Calculations on Au$_{2}$In$_{2}$SnSb (space group R3m) with DFT-LDA yield a density of states within about 0.2 eV of the Fermi level of 0.355 states/eV per atom.
Calculations on zirconium ditelluride (space group R$\bar{3}$m) with vdW-DF-cx yield a density of states within about 0.2 eV of the Fermi level of 0.309 states/eV per atom.
With DFT-LDA, we obtain for silicon arsenide (space group I4mm) (on the lattice of GeAs) a density of states within about 0.2 eV of the Fermi level of 0.229 states/eV per atom, a mean Fermi velocity of 13.99 10⁵ m/s, a Drude plasma energy (mean over directions) of 7.692 eV, a Drude plasma energy (in the basal plane) of 9.152 eV, a Drude plasma energy (along c) of 3.157 eV and a resistivity times mean free path, ρλ (mean over directions) of 11.60 10⁻¹⁶ Ω m².
Calculations on Ta$_{3}$V$_{2}$W (space group Cmmm) (on the lattice of Ta3Nb2W) with DFT (PBEsol) yield a density of states within about 0.2 eV of the Fermi level of 1.424 states/eV per atom.